DFT results

Compound & Space group & Case & Functional & Remark & Result & lab value \\
\hline
Pt$_3$AuZn$_4$ & P4/mmm & - & MACE-MPA-0 (machine-learned potential) & - & formation energy -0.48 eV/atom & - \\
HfAlGe & Cmcm & - & HSE06 hybrid DFT & - & density of states within about 0.2 eV of the Fermi level 0.354 states/eV per atom & - \\
C$_3$H$_3$IO$_2$ & Cmce & 1 GPa & r2SCAN+D3(BJ) & - & mean electron effective mass 1.82 m_e & - \\
rock-salt HfN & Fm-3m & - & vdW-DF & - & formation energy -1.90 eV/atom & formation enthalpy = -88.24 kcal/mol (cubic) \\
Ba2BiTaO6 & C2/m & +3% biaxial strain in the (010) plane & HLE16 & doubtful & hole mass (harmonic mean over directions) 0.489 m_e & - \\
MoAlF$_6$ & Fm-3m & - & DFT (PBEsol) & doubtful & mean electron effective mass 4.71 m_e & - \\
Zn2OS & I-42d & - & r2SCAN meta-GGA & - & formation energy -1.26 eV/atom & - \\
wurtz-kesterite Ag$_2$ZnSiS$_4$ & - & [001] axis strained uniaxially by +0.5% & HSE06 hybrid DFT & - & volume 21.1 Å³/atom & - \\
ordered AlSe$_{0.5}$S$_{0.5}$ & P2/m & - & r2SCAN meta-GGA & - & volume 24.9 Å³/atom & - \\
NiGeS$_3$ & P-31m & - & DFT-LDA & - & largest spin moment on one atom 0.000 μB & - \\
Ba$_4$AgAu$_2$Bi & R-3m & - & DFT (PBEsol) & - & density of states within about 0.4 eV of the Fermi level 0.569 states/eV per atom & - \\
tetragonal SnPb2SiSb4 & I-4, no. 82 & under 4.5 GPa pressure & r2SCAN meta-GGA & - & volume 26.4 Å³/atom & - \\
PdSnSe$_3$ & C2/m & - & r2SCAN+rVV10 & - & mean electron effective mass 0.31 m_e & - \\
MgHgZn$_3$Te$_5$ & Imm2 & - & PET-MAD-S 1.6 (machine-learned potential) & - & formation energy -0.61 eV/atom & - \\
CeRuFe & Imma & - & DFT-LDA & - & density of states within about 0.2 eV of the Fermi level 1.380 states/eV per atom; spin polarisation near the Fermi level -30.26 %; largest spin moment on one atom 1.645 μB & - \\
Ga$_4$Al$_3$As$_7$ & C2 & C2 configuration, 48% heteroatomic pairs & HSE06@PBE & - & computed band gap 1.78 eV & - \\